Simulation summary

At the LDA level, RuPdSi (P4/nmm) shows a power reflection coefficient at 589 nm of 43.22 %, an index of refraction at 589 nm of 3.068, an extinction coefficient k at 589 nm of 2.251, an index of refraction at 193 nm of 1.347 and an extinction coefficient k at 193 nm of 1.648.